Q: What does TPSS give for HfO2 (Pca21)?
A: The average electron effective mass is 1.80 m_e.

Task: estimate the PBEsol result for orthorhombic SrBa₃Ge₂O₈ (Amm2).
Answer: average electron effective mass 0.42 m_e